Computed values

When a (10-14) slab of cadmium sulfide (CdS) (R3m, rhombohedral) (S-terminated, with Cd beneath, from the bulk band edges) is calculated with HSE06, the electron affinity χ is 4.14 eV. Measurements on CdS (P63mc) find an electron affinity of 4.5 eV (n-type).
When the rutile titanium dioxide(1 0 1) surface (O-terminated, with Ti beneath, from the bulk band edges) is calculated with r2SCAN, the electron affinity χ is 4.73 eV. When TiO2 (rutile, P42/mnm) is measured, the electron affinity is 4 eV (single crystal, derived from Au barrier height, assuming effective mass 9 m0, Au Schottky barrier).
We ran HSE06 on the Ag2CuPS4(1 1 2) surface (I-4, tetragonal) (S-terminated, with 2 S beneath, from the bulk band edges) and found that its electron affinity χ is 4.09 eV.
We ran r2SCAN on a (1 1 1) slab of chromium molybdenum oxide CrMoO4 (Cmm2, orthorhombic) (terminated by half a plane of Cr, with O and MoO beneath, from the bulk band edges) and found that its electron affinity χ is 5.61 eV.
We ran r2SCAN on a (0 1 0) slab of lanthanum scandium chromium sulfide La2ScCrS6 (P2_1/c, monoclinic) (S-terminated, with S and La beneath, from the bulk band edges) and found that its electron affinity χ is 4.81 eV.
When the (001) surface of BaBi2Se4 (Cmcm) (ending in Se over Bi, from the bulk band edges) is calculated with HSE06, the electron affinity χ is 4.67 eV.
We ran HSE06 on the C10H8O6Zn(1 1 -1) surface (C2/c, monoclinic) (terminated by O (out of CO), with half a plane of H, half a plane of H, H, H, C (out of CO) and C beneath, from the bulk band edges) and found that its electron affinity χ is 3.52 eV.
We ran HSE06 on the (100) surface of Ba(NH3)(BH4)2 (Pnma) (ending in 2 H (out of H2B) over B (out of H2B) and H, from the bulk band edges) and found that its electron affinity χ is 1.14 eV.
We ran r2SCAN on the Sr2Fe3O3Se2(1 0 0) surface (Pbam, orthorhombic) (Fe-terminated, with O beneath, from the bulk band edges) and found that its electron affinity χ is 2.50 eV.
When the CuAlSeS(1 1 0) surface (Cc, monoclinic) (Cu-terminated, with Se and Cu beneath, from the bulk band edges) is calculated with HSE06, the electron affinity χ is 3.22 eV.
We ran r2SCAN+rVV10 on the C2H3KS3(0 0 1) surface (P2_1/c, monoclinic) (H-terminated, with S beneath, from the bulk band edges) and found that its electron affinity χ is 2.82 eV.
We ran r2SCAN on a (1 0 3) slab of strontium lanthanum tantalum nitride SrLa2Ta2N6 (I4/mmm, tetragonal) (N-terminated, with La and N beneath, from the bulk band edges) and found that its electron affinity χ is 2.71 eV.
We ran r2SCAN+rVV10 on a (1 0 1) slab of arsenic triselenide (As2Se3) (Pnma, orthorhombic) (Se-terminated, with Se beneath, from the bulk band edges) and found that its electron affinity χ is 4.81 eV.
We ran r2SCAN on the α-strontium pyrovanadate(0 0 1) surface (P-1, triclinic) (O-terminated, with O and SrO2 beneath, from the bulk band edges) and found that its electron affinity χ is 3.14 eV.
When a (01-12) slab of manganese aluminum chromium selenide Mn2AlCr3Se8 (R-3m, rhombohedral) (terminated by half a plane of Mn, with 2 Se and 2 Cr beneath, from the bulk band edges) is calculated with r2SCAN, the electron affinity χ is 5.06 eV.
When a (0 0 1) slab of barium lanthanum sulfide BaLa2S4 (Pnma, orthorhombic) (S-terminated, with S and Ba beneath, from the bulk band edges) is calculated with r2SCAN+rVV10, the electron affinity χ is 3.87 eV.
When a (11-20) slab of magnesium zinc oxide MgZn7O8 (P3m1, trigonal) (MgZn3O4-terminated, with Zn4O4 beneath, from the bulk band edges) is calculated with HSE06, the electron affinity χ is 3.93 eV.
We ran HSE06 on a (2 1 0) slab of magnesium mercury telluride MgHg3Te4 (P-43m, cubic) (terminated by Hg (out of MgHg), with half a plane of Te, half a plane of Hg and 2 Te beneath, from the bulk band edges) and found that its electron affinity χ is 4.58 eV.
When the (001) surface of SrGaH5 (Pnma) (ending in Sr over 2 H, from the bulk band edges) is calculated with r2SCAN, the electron affinity χ is 0.74 eV.
When the (10-1) surface of Sb2Te3 (C2/m) (ending in Te over Sb, from the bulk band edges) is calculated with HSE06, the electron affinity χ is 4.17 eV.
When the (10-10) surface of La3FeAlS7 (P63) (ending in half a plane of Fe over S, from the bulk band edges) is calculated with HSE06, the electron affinity χ is 3.00 eV.
When a (10-10) slab of thallium pyrovanadate (Tl4V2O7) (P-3m1, trigonal) (terminated by 2 Tl, with O beneath, from the bulk band edges) is calculated with r2SCAN, the electron affinity χ is 3.07 eV.
When a (01-18) slab of magnesium mercury sulfide MgHgS2 (R3m, rhombohedral) (terminated by HgS (out of MgHgS2), with MgHgS2 beneath, from the bulk band edges) is calculated with HSE06, the electron affinity χ is 4.87 eV.
We ran HSE06 on the (010) surface of KPO3NH3 (P21/c) (ending in 3 O over PH3, from the bulk band edges) and found that its electron affinity χ is 1.19 eV.